According to r2SCAN, Sc2CoAl4Si2 (space group I4/mmm) has a density of 3.52 g/cm³, an energy relative to the most stable decomposition products of -10 meV/atom, an atomization energy per atom of 4.64 eV per atom and a density of states at the Fermi energy of 0.23 per eV per atom.
According to r2SCAN, a (0 0 1) slab of AgHg2InTe4 (space group I-42m) has a surface energy of 0.13 J m⁻².